Computed values

Q: What does PBEsol give for NaCl-type LaP (under 2 GPa pressure)?
A: The theoretical band-gap energy is 0.00 eV.

Task: estimate the r2SCAN result for TaVC (space group P3m1).
Answer: enthalpy of formation -0.61 eV/atom